Within r2SCAN+rVV10, CsCuI4 (Cm) is found to have a net magnetization of 0.00 Bohr magnetons per atom. ScRhCu₃Zn (R3m, No. 160) was studied in GGA-PBEsol, where its ω_log equals 15.9 meV, its intrinsic London penetration depth equals 61 nm, its intrinsic coherence length ξ0 equals 673 nm and its λ⟨ω²⟩ equals 147 meV². Within an independent-particle absorption spectrum (r2SCAN+rVV10, shifted to HSE06's gap), BaP₂ (P2₁/c, No. 14) is found to have a birefringence at a wavelength of 589 nm of 0.476, an index of refraction n for 589 nm light of 3.65 and a theoretical offset of the absorption edge above Eg of 0.38 eV. NbP3O10 (P21/c) was studied in r²SCAN, where its ε(0) equals 5.8.